Computed values

Within TASK, selenium trioxide (No. 114) (under 4 GPa pressure) is found to have a mean electron mass of 0.71 electron masses.